Computed values

amorphous indium-zinc oxide (1:3 In:Zn), interstitial H (charge 0; as H on metal; nearest metals Zn at 1.7 Å, Zn at 2.0 Å, Zn at 2.2 Å, Zn at 2.7 Å and Zn at 2.8 Å); HSE (remark: not checked against measurements; a learned potential made the glass; the structure isn't a minimum in HSE06); ½[ε(q+1/q) − ε(q/q−1)], positive if this form is never stable, counting only the hydride at -1 1.92 eV